First-principles data

an O vacancy in amorphous In-Ge oxide (In:Ge = 5:1), 23 sampled sites that can trap electrons, Fermi level at the conduction band minimum; r2SCAN (remark: a learned potential made the glass; not checked against measurements); percentage of sites favoring the +2 charge state energetically: 96 %; percentage of sites favoring the 0 charge state energetically: 4 %
an O vacancy in amorphous InGaZnO4 (cooled at 3 K/ps), 31 sampled sites that can trap electrons, Fermi level at the conduction band minimum; HISS (remark: a learned potential made the glass; not checked against measurements); percentage of sites favoring the +2 charge state energetically: 35 %